{"formula": "RbAuH₃", "sg": "I4/mmm", "xc": "HSE", "calculated bandgap [eV]": 3.2}
{"formula": "NaGaSeTe", "sg": "I2₁2₁2₁", "xc": "rev-vdW-DF2", "calculated bandgap [eV]": 1.5}
{"formula": "ordered Sc₀.₅In₀.₅N", "sg": "Pmmn", "case": "at 2 GPa", "xc": "HLE17", "calculated bandgap [eV]": 2.1}
{"formula": "LuTaO₄", "sg": "I4₁/a", "case": "on the lattice of LuVO4", "xc": "GGA-PBEsol", "calculated bandgap [eV]": 4.3}